Simulation summary

formula; symmetry; case; method; density of electronic states g(E) within roughly 0.4 eV on either side of the Fermi level [states/eV per atom]
Hf4Ti4C5; R3m; Mo-on-Ti substitution (Mo_{Ti}) (3-fold site), 25% Mo substitution; HSE06; 0.237